{"compound": "SrMgZnGa2", "space_group": "I-4m2, tetragonal", "system": "under 4 GPa", "method": "vdW-DF3-opt1", "N(E) within ~0.2 eV of EF [states/eV per atom]": 0.402}
{"compound": "BaMgS2", "space_group": "Cmcm, orthorhombic", "method": "AM05", "remark": "doubtful: it includes the strain energy of another functional's geometry", "E_f [eV per atom]": -1.78}
{"compound": "TaW3Rh2", "space_group": "Cmmm, orthorhombic", "method": "r2SCAN", "E_f [eV per atom]": -0.10}
{"compound": "SnGeO4", "space_group": "I41md, tetragonal", "method": "HSE06", "calculated bandgap energy [eV]": 3.06}
{"compound": "LiScAlBiO6", "space_group": "R3", "method": "PBEsol", "calculated bandgap energy [eV]": 1.27}
{"compound": "Ca4Pt", "space_group": "Pm-3m, cubic", "method": "r2SCAN", "N(E) within ~0.4 eV of EF [states/eV per atom]": 0.628, "maximum phonon frequency at Γ (simulation cell) [cm-1]": 255.5}
{"compound": "TiCu2Pt2", "space_group": "I4/mmm, tetragonal", "method": "r²SCAN+rVV10", "N(E) within ~0.2 eV of EF [states/eV per atom]": 0.592}
{"compound": "In2AlGaSe6", "space_group": "P1, triclinic", "method": "vdW-DF2", "E_f [eV per atom]": -0.70}
{"compound": "HfRu4Pt", "space_group": "F-43m, cubic", "method": "PBEsol", "atomic volume [Å3/atom]": 15.2}
{"compound": "CuAu2Zn", "space_group": "P4mm, tetragonal", "method": "r2SCAN", "volumetric mass density [g cm⁻³]": 14.36, "average nearest-neighbor distance ⟨dNN⟩ [Å]": 2.620, "unit-cell edge length a [Å]": 3.161, "c-axis lattice parameter [Å]": 6.051, "average of the 12 shortest interatomic distances from the Cu site [Å]": 2.762}
{"compound": "Zr2RuZn", "space_group": "P4/mmm, tetragonal", "method": "LDA", "N(E) within ~0.2 eV of EF [states/eV per atom]": 0.488}
{"compound": "AlBN2", "space_group": "R3m", "system": "+2.25% shear strain between [1-100] and [0001]", "method": "LDA", "calculated smallest valence-to-conduction band gap at the same k-point [eV]": 3.721}